r2SCAN ΔSCF on r2SCAN+rVV10 geometries run on bare InAs(110), N atom (in H3N2; bonded to 2 H and N, and to In of the surface) of the adsorbed product of the step N2H4 → NHNH2* + H* (N2H4 dissociates at a bond to H), coverage 0.64 per nm² (remark: not checked against measurements; the product may have lower forms) finished: N 1s BE shift (reference: N attached to N and 2 H in N2H4 vapor) = -1.18 eV, initial-state N 1s binding energy shift with respect to N bound to 2 H and another N in gaseous N2H4 = 1.95 eV, N 1s final-state shift vs. N with 2 H and one N as nearest neighbors in N2H4 vapor = -3.13 eV
HSE06-D3(BJ) on r2SCAN+rVV10 geometries run on one Si atom on isolated single-layer h-BN with a tetravacancy of one N and its three neighbours, functionalized with 6 H atoms, one on each rim atom (remark: r2SCAN+rVV10 missed the one such barrier measured; the atom probably desorbs more easily than it passes; assumes that the spin changes freely; partly strain, at r2SCAN+rVV10's lattice constant) finished: permeation barrier across the sheet relative to the landing site = 1.24 eV
r2SCAN+rVV10 run on polar orthorhombic (Pca21) ZrO2 with Mg on 3.12% of the cation sites, compensating vacancies on 1.56% of the O sites and uncompensated vacancies on 3.12% of the O sites, stress-free, one quasi-random Zr31MgO61 cell, uniform polarization reversal with the polar and spacer layers swapping roles (remark: not checked against measurements) finished: ferroelectric switching barrier = 37.5 meV per formula unit, energy difference between the reversed and initial states at fixed dopant positions = 29.1 meV per formula unit, ½ΔP on switching, c-axis component = 47.2 μC/cm2
PBE0-D4//rev-vdW-DF2 run on solid Dy(C12H26N5)(C5H5)2 (C12H26N5 has SMILES CC(C)N=C(N=C(N(C)C)N(C)C)[N-]C(C)C), crystal of discrete molecules packed in P-1, 2 f.u. in the primitive cell (remark: the same calculation in rev-vdW-DF2 missed its lab check on differences between like compounds) finished: energy of sublimation in the static-lattice approximation = 123.0 kJ/mol, subl. enthalpy (298 K, ΔE_static − 2RT approximation) = 118.0 kJ/mol, D4 dispersion correction to the static sublimation energy = 143.6 kJ/mol
PBEsol ΔSCF on r2SCAN+rVV10 geometries run on amorphous HfO2 with a surface fluorine density of 6.7 nm⁻², F atom (bonded to Xe) of intact adsorbed XeF2, adsorbed at an areal density of 0.84/nm² (remark: not checked against measurements; one small patch, and a learned potential made the glass; the surface is metastable, as it has a lower form; at best metastable, as a reacted form is lower; less sure, as electrons probably drifted into a level that the hole pulls down) finished: F 1s XPS chemical shift referenced to the F atom bonded to Xe in the free XeF2 molecule = -0.72 eV
PBEsol run on SiO2 (amorphous, surface OH: 4.1 nm⁻²), band of the O-H stretch of weakly hydrogen-bonded OH bonded to Si (one mode per cell) at the reacting site before the step O-H* + O-MoCl4* → (O)2MoCl3* + HCl (earlier: MoCl5 binds at O-H and loses Cl as HCl), slab model with a cell area of 1.5 nm² (remark: one small patch, and a learned potential made the glass) finished: average length of the stretching bonds = 0.979 Å
r2SCAN ΔSCF run on monoclinic ZrO2 in P2_1/c, No. 14, Ta-on-Zr substitution neighboring a Ga-on-Zr substitution, charge 0, atom: Ga with 6 O at 1.92 to 2.22 Å, part of the defect (remark: such values missed their lab check, which had only other elements) finished: Ga 2p core-level binding energy shift relative to substitutional Ga on the Zr site in charge state -1 = 0.14 eV, initial-state term of ΔE_B(Ga 2p) (reference: Ga on the Zr site, defect charge -1) = 0.14 eV, final-state screening term in ΔE_B(Ga 2p) relative to Ga_Zr(q = -1) = 0.00 eV
ωB97M-V//ωB97X-D3(BJ) run on gas-phase ion-pair formation e⁻ + LaEt2(NH2) → LaEt2⁺ + NH2⁻ + e⁻ (remark: not checked against measurements) finished: thermodynamic threshold energy at 0 K = 8.06 eV
PBEsol run on substitutional Mn on the Si sublattice at the Σ5 (310)/[001] STGB in fluorite CoSi2, 0.89 nm² per solute atom (remark: not checked against measurements) finished: E_seg,min (from a substitutional site in bulk CoSi2, negative if bound) = -0.47 eV
HSE06 run on O-site vacancy in the amorphous phase of In2O3, site-averaged (13 sites, 4 In per O site), E_F = CBM, vs ½O2 (remark: a learned potential made the glass; not checked against measurements) finished: energy required to form the defect in charge state +2 = 1.92 eV
harmonic transition-state theory on rev-vdW-DF2 run on dissociation of adsorbed CH3CH(CH3)OH into CH3C(CH3)OH* and H* on Ru(0001) bearing 1.3 2,4-dimethylpentadienyl per nm², 1.59 nm² cell, dmpd: 2,4-dimethylpentadienyl (remark: this method missed its lab check on clean surfaces' barriers; any barrier to entering the layer is left out; may be too fast, as any rise to the separated fragments isn't counted) finished: base-10 logarithm of the reaction probability per incident gas molecule at 300 °C, if not blocked by the layer = -3.9
rev-vdW-DF2 run on CH3OH adsorbed on Rh(111) precovered with 3.0 PF3 per nm², 1.01 nm² cell (remark: this method missed its lab check on clean surfaces) finished: surface binding energy of the adsorbate, E_b (negative if bound) = -0.78 eV, ΔΔE_ads vs. clean surface (positive = weaker binding) = -0.12 eV
RPBE//r2SCAN+rVV10 run on initially bare Ir(111), after adsorbing 23.6 O per nm², removal of one surface atom as IrO3(g), 0.76 nm² cell (remark: not checked against measurements; a rebuilt layer, which a real surface needn't reach; an upper bound; r2SCAN+rVV10's magnetism here may be an artefact) finished: minimum removal energy over the sites sampled, any ligands coming from the surface = 1.33 eV
HSE06 run on θ-Al2O3 in C2/m, N on O's site next to a vacancy of Al, charge 0, spin 1, on the Al site with 4 O at a mean 1.77 Å and the O site with 3 Al at a mean 1.83 Å, about Cs symmetry, nucleus: N with 1 O at 1.27 Å and 1 Al at 2.30 Å, part of the defect and with the most spin finished: p-projected spin magnetization within the atom's PAW sphere = 0.986 electrons
r²SCAN run on indium zinc oxide (amorphous, 1 In per 5 Zn), Zn atom (with a share of the trapped electrons; neighbours O at 1.91, 1.96 and 2.37 Å; nearest metal Zn at 2.43 Å; 1.7 Å from the defect) at an O vacancy (charge 0; the missing O was bonded to 4 Zn; nearest metals Zn at 1.6 Å, Zn at 1.7 Å, Zn at 1.8 Å, Zn at 2.5 Å and In at 3.0 Å) (remark: not checked against measurements; a learned potential made the glass; it may ionize in a larger cell; with the core hole its sign may differ) finished: initial-state ΔBE(Zn 1s) vs. the Zn mean in the defect-free film = 0.90 eV, initial-state Zn 1s core-level binding energy shift relative to the same atom in the defect-free structure = 0.86 eV
DD-PBE0 on HSE06 geometries run on rutile SnO2 in P4_2/mnm, No. 136, Nb-on-Sn substitution neighboring an Al-on-Sn substitution, charge +1, spin 1/2, about Cs symmetry, nucleus: Sn with 6 O at 2.01 to 2.22 Å, 2.22 Å from the atom with the most spin (remark: the isotropic part lacks core polarization) finished: Fermi contact term of the ¹¹⁹Sn hyperfine interaction = 92.0 MHz, anisotropic ¹¹⁹Sn hyperfine coupling constant b (A∥ = a + 2b) = 4.65 MHz